| Compound | Space group | Functional | Result |
|---|---|---|---|
| Co5Pd | No. 65 | r²SCAN with spin–orbit coupling | orbital moments (spins along b, Pd) 0.018 μB; orbital moments (spins along a, Pd) 0.025 μB |
| FeCo2Pt8 | No. 12 | r²SCAN with spin–orbit coupling | orbital moments (spins along [0.43 0 1], Fe) 0.068 μB; orbital moments (spins along [0.43 0 1], Co) 0.088 μB; orbital moments (spins along [−0.45 0 1], Fe) 0.070 μB; orbital moments (spins along [−0.45 0 1], Co) 0.055 μB |